{"formula": "tetragonal SiSe2 (silicon diselenide)", "sg": "I-42d, #122", "xc": "r2SCAN and r2SCAN+rVV10", "electronic permittivity": 5.98, "ionic permittivity": 2.12, "refractive index": 2.45, "birefringence": 0.023, "reflectance below the gap": 0.176, "electronic polarisability [Å³ per formula unit]": 11.4}
{"formula": "tetragonal AgBSe2", "sg": "I-42d, #122", "xc": "HSE06", "electronic permittivity": 7.47, "refractive index": 2.73, "birefringence": 0.125, "reflectance below the gap": 0.216, "electronic polarisability [Å³ per formula unit]": 12.5}
{"formula": "monoclinic Al4Gd4O11", "sg": "Pm, #6", "xc": "r2SCAN and PBEsol", "remark": "signs depend on the cell's orientation", "piezoelectric strain coefficient (d31) [pC/N]": -0.6, "piezoelectric strain coefficient (d32) [pC/N]": 0.2, "piezoelectric strain coefficient (d33) [pC/N]": 0.2, "piezoelectric strain coefficient (d35) [pC/N]": -0.5}
{"formula": "Bi2(SO4)3", "sg": "C2/c", "xc": "r²SCAN", "strongest Raman line [cm-1]": 52, "strongest Raman line percent of area": 14, "strongest Raman line efficiency [×10⁻⁹ per cm per sr]": 99, "total Raman efficiency [×10⁻⁹ per cm per sr]": 730, "mean electronic permittivity": 3.20}
{"formula": "orthorhombic AlHg2CuTe4", "sg": "Pmn2_1, #31", "xc": "r2SCAN+rVV10", "mean on site force constant (Cu) [N/m]": 63, "mean on site force constant (Hg) [N/m]": 65, "mean on site force constant (Al) [N/m]": 129, "mean on site force constant (Te) [N/m]": 117}
{"formula": "rhombohedral Lu2(CN2)3 (lutetium carbodiimide)", "sg": "R-3c, #167", "case": "valence-band holes", "xc": "r2SCAN + spin-orbit coupling", "Seebeck coefficient at 300 K (doping 1e+18 per cm³) [μV/K]": 724, "Seebeck coefficient at 300 K (doping 1e+19 per cm³) [μV/K]": 526, "Seebeck coefficient at 300 K (doping 1e+20 per cm³) [μV/K]": 329, "Seebeck coefficient at 300 K (doping 1e+21 per cm³) [μV/K]": 145}
{"formula": "hexagonal CuLa3SiS7", "sg": "P6_3, #173", "xc": "r²SCAN", "energy above hull [meV/atom]": 0.0, "cohesive energy [eV/atom]": 5.32, "density [g/cm³]": 4.48}
{"formula": "cubic ZrRu2Si", "sg": "Fm-3m, #225", "case": "valence-band holes", "xc": "HSE06 + spin-orbit coupling", "Seebeck coefficient at 600 K (doping 1e+18 per cm³) [μV/K]": 452, "Seebeck coefficient at 600 K (doping 1e+19 per cm³) [μV/K]": 261, "Seebeck coefficient at 600 K (doping 1e+20 per cm³) [μV/K]": 111}
{"formula": "Mg2MnSnO6", "sg": "R3", "xc": "r2SCAN+U", "spontaneous polarisation [μC/cm²]": 70.9, "switching barrier upper bound [meV/atom]": 89.8, "polar well depth upper bound [meV/atom]": 38.8, "ideal switching field upper bound [MV/cm]": 58.6, "non-polar reference's energy above the crystal [meV/atom]": 38.8}
{"formula": "orthorhombic AgAsF7", "sg": "Pnma, #62", "xc": "r²SCAN", "percent change of axes for 1 percent of volume (a)": 0.27, "percent change of axes for 1 percent of volume (b)": 0.32, "percent change of axes for 1 percent of volume (c)": 0.41}
{"formula": "tetragonal TiAl3 (titanium trialuminide)", "sg": "I4/mmm, #139", "xc": "r²SCAN", "electron phonon coupling lambda": 0.14, "three lowest branches share of lambda [%]": 8, "superconducting temperature [K]": 0.00, "superconducting temperature anisotropic [K]": 0.00, "Sommerfeld coefficient with phonon enhancement [mJ/(K² mol of formula units)]": 3.2, "states of both spins at Fermi level [per eV per atom]": 0.30}
{"formula": "monoclinic MgSrBaSi2O7", "sg": "P2_1, #4", "xc": "r²SCAN", "largest longitudinal e [C/m²]": 0.18, "largest longitudinal d [pC/N]": 1.4, "largest shear d [pC/N]": 3.1, "size of hydrostatic d [pC/N]": 1.4, "largest longitudinal g [mV m/N]": 19.5, "largest thickness coupling k2 [%]": 0.3}